| crystal | space group | method | remark | B$_0$ [GPa] |
|---|---|---|---|---|
| orthorhombic MoAu$_5$ | Cmmm | SevenNet-l3i5 (machine-learned potential) | not the ground state | 140 |